- substitutional N at the O site in a-InGaZnO with In:Ga:Zn = 2:2:1, O site, original bond lengths 1.91 Å (Zn) and 2.14, 2.18, 2.25 Å (In), Fermi energy at the CBM, relative to ½N2 and ½O2: HSE06 (relaxed in HSE06) (remark: a learned potential made the glass; not checked against measurements, and a related check on crystals missed; one site in one model) E^f (q = +1) 5.84 eV, E^f (q = 0) 4.93 eV
- SiH2OC(CH3)(CHC(CH3)(O)) adsorbed on Ir(111): optB88-vdW//rev-vdW-DF2 (remark: the same calculation in rev-vdW-DF2 missed its lab check; a pose with a barely broken bond is lower; some starts fell apart, so it may be short-lived) formation energy relative to CH4(g), H2O(g), SiH4(g) and H2(g) 2.31 eV